Compound & Case & Theory & Remark & Result \\
\hline
Al(dmap)I adsorbed on Al-terminated θ-CuAl2(001) & dmap: 1-dimethylamino-2-propoxide & rev-vdW-DF2 & - & longest C-N bond length within the adsorbate 1.49 Å; Al-I bond length within the adsorbate 2.61 Å \\
Mo(N(CH3)2) adsorbed on Mo(110) precovered with 10.7 O per nm² & cell cross-section 1.12 nm^2 & rev-vdW-DF2 & the layer rearranges into a higher form than its reference, and a lower one may exist; the layer has a lower arrangement that the search missed & longest C-N bond length within the adsorbate 1.48 Å \\